compound; space group; system; functional; remark; ω_max(Γ) [cm-1]
tetragonal scandium arsenate; I4_1/a; -; MACE-MPA-0 (machine-learned potential); without LO-TO splitting; 755
CsCl-type AuMg; -; ε_biax = +0.75% in the (001) plane; SOGGA; without LO-TO splitting; 214
chalcopyrite silver gallium telluride; -; ε_biax = -3% in the (110) plane; DFT (PBEsol); without LO-TO splitting; 212
rhombohedral FrOsF6; R-3m; ε_biax = -2% in the (10-10) plane; hybrid DFT (HSE06); without LO-TO splitting; 693
orthorhombic Zn4SSe2Te; Pmm2; -; WC; without LO-TO splitting; 300
CuAlSnTe4; I-4; -; MACE-MPA-0 (machine-learned potential); without LO-TO splitting; 277
tetragonal NaAlHfO4; I-4; at the lattice parameters of NaAlVO4; DFT (PBEsol); without LO-TO splitting; 837
cubic Cr3Ir; Pm-3n; -; DFT-LDA; without LO-TO splitting; 267